First-principles data

LaYCuZn (F-43m) | r2SCAN | N_5d(E_F) of La in states/(eV·La atom): 0.99 | N_4f(E_F) of La in states/(eV·La atom): 0.11 | N_4d(E_F) of Y in states/(eV·Y atom): 0.77 | N_3d(E_F) of Cu in states/(eV·Cu atom): 0.14 | N_3d(E_F) of Zn in states/(eV·Zn atom): 0.012